Simulation summary

[DD-PBE0+SOC] AgCu2PS4 in Pmn21, no. 31, Au at the Ag position (AuAg), 1 out of 4: calculated largest spacing between adjacent energy levels near the Fermi level = 1.940 eV, calculated HOMO-LUMO gap = 1.940 eV